DFT results

## Mg2Pd4In3 [P-3m1], neutral Mg-on-Pd antisite (8-fold site), 36-atom cell
r2SCAN+SOC results
density of states within about 0.4 eV of the Fermi level: 0.318 states/eV per atom

## La2YGaN [P4/mmm], neutral La vacancy, 30 atoms/cell
r2SCAN results
density of states within about 0.4 eV of the Fermi level: 0.520 states/eV per atom

## Au9AgIn2 [P4/mmm], Co substituting for Au (site 2 of 4), 1 in 18
PBEsol results
density of states within about 0.4 eV of the Fermi level: 0.383 states/eV per atom
spin polarisation near the Fermi level: -14.80 %
net spin moment of the cell: 1.323 μB
largest spin moment on one atom: 1.288 μB

## TiMoS2Se2 [Pm], neutral S vacancy (site 2 of 4), 24 atoms/cell
HSE06 results
density of states within about 0.4 eV of the Fermi level: 0.192 states/eV per atom

## ZrMn2Pd9 [P4/mmm], neutral Pd vacancy (site 3 of 4), 24 atoms/cell
mBEEF results
density of states within about 0.4 eV of the Fermi level: 0.622 states/eV per atom
spin polarisation near the Fermi level: -5.08 %
net spin moment of the cell: 18.09 μB
largest spin moment on one atom: 4.207 μB

## Sr2AgZn4Ga3 [P-4m2], neutral Ag-on-Ga antisite (5-fold site), 30-atom cell
HSE06 results
density of states within about 0.4 eV of the Fermi level: 0.334 states/eV per atom

## Hf2Mn3Ga [P6_3/mmc], Al dopant on a Ga site, on 1 of 6 sublattice sites
r2SCAN+SOC results
density of states within about 0.4 eV of the Fermi level: 0.845 states/eV per atom

## Zr2SiAsTe2 [P-4m2]
r2SCAN+D3(BJ) results
density of states within about 0.4 eV of the Fermi level: 0.247 states/eV per atom

## V3Al [Pm-3n]
r2SCAN results
density of states within about 0.4 eV of the Fermi level: 1.423 states/eV per atom

## NiSn2 [Fm-3m]
r2SCAN+SOC results
remark: doubtful
density of states within about 0.4 eV of the Fermi level: 0.340 states/eV per atom

## FeCo3 [I4/mmm], neutral Fe vacancy, 32-atom cell
BEEF-vdW results
density of states within about 0.4 eV of the Fermi level: 1.089 states/eV per atom
spin polarisation near the Fermi level: -61.56 %
net spin moment of the cell: 56.73 μB
largest spin moment on one atom: 2.576 μB

## Ta3B2 [P4/mbm], Sc substituting for Ta (12-fold site), 1 in 18
SCAN results
density of states within about 0.4 eV of the Fermi level: 0.326 states/eV per atom

## Ti2Ni9Sb [P4/mmm], Si dopant on a Sb site, on 1 of 4 sublattice sites
r2SCAN+SOC results
density of states within about 0.4 eV of the Fermi level: 0.441 states/eV per atom

## CaPt3PdB [P6/mmm]
PBEsol results
density of states within about 0.4 eV of the Fermi level: 0.465 states/eV per atom
shear modulus (Hill average): 63.48 GPa
Young's modulus (Hill average): 169.7 GPa
elastic constant C11: 261.0 GPa
elastic constant C12: 128.9 GPa
elastic constant C13: 117.8 GPa

## LaInO [P4/nmm], neutral H in an interstitial position, 24 atoms/cell
PBEsol results
density of states within about 0.4 eV of the Fermi level: 0.389 states/eV per atom

## Y3PtNi8 [Cm], neutral Y vacancy (next to 12 Ni, 1 Pt and 3 Y), 36 atoms/cell
HSE06 results
density of states within about 0.4 eV of the Fermi level: 0.662 states/eV per atom